Computed values

With PET-MAD-S 1.6 (machine-learned potential), we obtain for MgPdZn (space group Amm2, #38) a lowest optical phonon at the zone centre (negative if imaginary) of 86.49 cm⁻¹.